Within hybrid DFT (HSE06), Te$_\text{As}$ in As1 In4 P1 Sb2 [P3m1, no. 156] (1-in-4 replacement) (remark: doubtful: it includes the strain energy of another functional's geometry) is found to have a substitutional energy of 0.26 eV.
Within DFT (r2SCAN), LiSnPbCl5 [P1] is found to have a m$_e$* of 0.69 m0.
Within hybrid DFT (HSE06), the (11-20) surface of YCu3P2 [P-3m1] (5.9 Å film) (remark: doubtful) is found to have a theoretical energy band gap of 0.26 eV.
Within rev-vdW-DF2, Hf$_\text{Zr}$ in β-zirconium monosilicide [Cmcm, no. 63] (1-in-12 replacement) (remark: doubtful: it includes the strain energy of another functional's geometry) is found to have a substitutional energy of 0.27 eV.
Within PET-OMat-S (machine-learned potential), Ge substituting for Al in PtCu2Al [I-4m2] (1 in 8) is found to have a substitutional energy of 1.21 eV.
As substituting for Bi in LaAu9Bi2 [C2/m] (1 in 6) was studied in DFT-PBEsol, where its density of states N(E) averaged over approximately E$_F$ ± 0.4 eV equals 0.411 states/eV per atom.
Within HSE12s, a (10$\bar{1}$0) slab of Mo4 Nb1 Ru2 Ti1 [R$\bar{3}$m, no. 166] (film thickness 5.1 Å) is found to have a vacuum work function of 3.95 eV.
Co1 Fe1 Pt2 [Cm, no. 8] was studied in SevenNet-l3i5 (machine-learned potential), where its lowest optical-branch frequency at the BZ center (negative for an imaginary mode) equals 69.30 1/cm.
Within DFT-PBEsol, Al1 Cs2 F4 H1 [P4/mmm, no. 123] is found to have a stiffness matrix element C44 of 17.02 GPa, a maximum zone-centre vibrational frequency of the computational cell of 1277 1/cm, an energy of mixing ΔE$_{mix}$ (reference states: Cs$_2$AlF$_5$ and Cs$_2$AlH$_5$, both in space group P4/mmm) of 20.18 meV per atom, a Poisson's ratio (Hill) of 0.251, a v$_L$ (polycrystal) of 3.457 km s⁻¹ and a polycrystalline shear wave velocity of 1.993 km s⁻¹.
A (010) slab of Ir1 Rh1 W1 [P2$_1$/m, no. 11] (film thickness 4.3 Å) was studied in mBEEF, where its vacuum work function equals 5.11 eV.
Sr2Cu2ScAlN2 [Imma] was studied in DFT-PBEsol, where its formation enthalpy equals -0.50 eV atom⁻¹.
Within MACE-MPA-0 (machine-learned potential), Sc4Bi2O [I4/mmm] is found to have a stiffness matrix element C44 of 11.07 GPa, a Poisson's ratio (Hill) of 0.353, a v$_L$ (polycrystal) of 3.812 km s⁻¹, a polycrystalline shear wave velocity of 1.816 km s⁻¹ and a Debye temperature (elastic) of 220.3 K.
A (100) slab of Co4 Ir1 Rh2 [C2/m, no. 12] (film thickness 4.2 Å) was studied in hybrid DFT (HSE06), where its theoretical energy band gap equals 0.00 eV.
A (11$\bar{2}$0) slab of Co1 Cu5 Ni2 [R3m, no. 160] (film thickness 6.2 Å) was studied in DFT-PBEsol, where its density of states N(E) averaged over approximately E$_F$ ± 0.2 eV equals 0.822 states/eV per atom, its electron spin polarization in an energy window around E$_F$ equals -50.09 % and its largest atomic spin magnetic moment equals 1.891 μ_B.
Within DFT-PBEsol, Ag1 Cu1 Ga2 Se1 Te3 [P1, no. 1] (remark: doubtful: the gap is so narrow that the bands may be inverted) is found to have a m$_e$* of 0.03 m0.
Within DFT (LDA), C1 Si1 Ta1 V1 [P$\bar{3}$m1, no. 164] is found to have a density of states N(E) averaged over approximately E$_F$ ± 0.4 eV of 0.458 states/eV per atom.
Within DFT (LDA), S substituting for Sb (site 3 of 3) in In6AsSb5 [P-1] (1 in 10) is found to have a density of states N(E) averaged over approximately E$_F$ ± 0.4 eV of 0.524 states/eV per atom.
Within DFT (r2SCAN), Zr$_\text{Sc}$ (next to 6 Ga, 2 Mn and 6 Sc) in Ga5 Mn1 Sc6 [Immm, no. 71] (1-in-12 replacement) is found to have a density of states N(E) averaged over approximately E$_F$ ± 0.4 eV of 0.358 states/eV per atom.
Within DFT-PBEsol, Bi substituting for Ir (12-fold site) in Ir3Si [I4/mcm] (1 in 24) is found to have a density of states N(E) averaged over approximately E$_F$ ± 0.4 eV of 0.510 states/eV per atom.
Cu substituting for Ni (next to 4 Fe, 4 Mn and 4 Ni) in Mn2Fe3Ni3 [P4mm] (1 in 12) was studied in DFT-PBEsol (remark: doubtful), where its cell length a equals 3.492 Å, its lattice parameter c equals 6.991 Å, its avg. dopant–NN distance (12 neighbors) equals 2.494 Å and its relative change in volume per atom equals 0.516 %.
Within r2SCAN+SOC, neutral V$_\text{Si}$ (site 5 of 8) in Ge2 Si4 Sn1 [R3m, no. 160] (42-site supercell) (remark: doubtful: a label or description may not fit the structure that was computed) is found to have a theoretical gap between the highest occupied and lowest unoccupied levels of 0.000 eV.
Within SevenNet-l3i5 (machine-learned potential), Ti$_\text{Hf}$ in C8 Hf2 Nb3 Ta3 [C2/m, no. 12] (1-in-4 replacement) is found to have a substitutional energy of 0.16 eV.
Within hybrid DFT (HSE06), the (100) surface of TaMoO4 [Cmmm] (6.9 Å film) is found to have a theoretical energy band gap of 0.00 eV.
Within DFT (LDA), D019 trinickel aluminide is found to have an average volume per atom of 10.6 A^3/atom.